First-principles data

Formula & Symmetry & Method & Remark & Average first-shell bond length around the S site [Å] \\
\hline
Y2Si2S7 & C2/m & DFT (r2SCAN) & - & 2.118 \\
ScZn3GaS6 & R3m & DFT (r2SCAN) & doubtful: the result may have an error that comes from the set-up or the analysis & 2.445 \\
Mo1 S4 Sn1 & Cm, monoclinic & r2SCAN+rVV10 & - & 2.484 \\
S5 V2 & P2$_1$/m, monoclinic & r2SCAN+D3(BJ) & - & 2.239 \\
H1 In1 S2 & R3m, rhombohedral & hybrid DFT (HSE06) & doubtful: two programs disagree under PBEsol & 1.878 \\
S7 Sc2 Si2 & C2/m, monoclinic & DFT (r2SCAN) & - & 2.115 \\
Na2 Rb1 S6 Sc3 & Cm, monoclinic & hybrid DFT (HSE06) & - & 2.707 \\
C2HgN2S2 & P21/c & HSE06+D3 & - & 1.658 \\